Compound, Symmetry, Method, Result
KBeP, "P63/mmc, hexagonal", r²SCAN, mass per unit volume 2.106 g/cm3; average nearest-neighbor distance 2.559 Å; unit-cell parameter a 3.739 Å; c-axis length 10.30 Å; average nearest-neighbor distance at the 12-coordinate K site 3.361 Å
Mo2IrCo, P4/mmm, r²SCAN, mass per unit volume 13.30 g/cm3; average nearest-neighbor distance 2.685 Å; unit-cell parameter a 3.797 Å; c-axis length 3.836 Å; average nearest-neighbor distance at the 12-coordinate Ir site 2.694 Å
PtZn2Cu4, "R3m, rhombohedral", r²SCAN, mass per unit volume 10.68 g/cm3; average nearest-neighbor distance 2.559 Å; unit-cell parameter a 2.661 Å; c-axis length 44.11 Å; average nearest-neighbor distance at the 12-coordinate Pt site 2.676 Å
CeNiMg3Al, "Cmcm, orthorhombic", PBEsol, mass per unit volume 4.057 g/cm3; average nearest-neighbor distance 2.681 Å; unit-cell parameter a 4.141 Å; b-axis lattice constant 15.99 Å; c-axis length 7.387 Å; average distance from the Mg site to its first coordination shell 3.039 Å
PdSe2F2, "P-1, triclinic", rev-vdW-DF2, mass per unit volume 5.224 g/cm3; average nearest-neighbor distance 2.106 Å; unit-cell parameter a 5.448 Å; b-axis lattice constant 5.972 Å; c-axis length 6.516 Å; average distance from the Se site to its first coordination shell 2.228 Å
NiCu6, "Fmmm, orthorhombic", r²SCAN, mass per unit volume 9.230 g/cm3; average nearest-neighbor distance 2.438 Å; unit-cell parameter a 2.706 Å; b-axis lattice constant 4.087 Å; c-axis length 28.62 Å; average nearest-neighbor distance at the 14-coordinate Ni site 2.597 Å
Ti3C, "Cmcm, orthorhombic", r²SCAN, mass per unit volume 4.826 g/cm3; average nearest-neighbor distance 2.238 Å; unit-cell parameter a 3.057 Å; b-axis lattice constant 9.780 Å; c-axis length 7.164 Å; average distance from the Ti site to its first coordination shell 2.715 Å
SrMg2Au2Al2, "R-3m, rhombohedral", r²SCAN, mass per unit volume 6.167 g/cm3; average nearest-neighbor distance 2.791 Å; unit-cell parameter a 4.455 Å; c-axis length 27.46 Å; average nearest-neighbor distance at the 10-coordinate Al site 2.997 Å